First-principles data

* monoclinic Pb₂HgCl₄ (space group C2/m): SOGGA11 theoretical bandgap energy 2.24 eV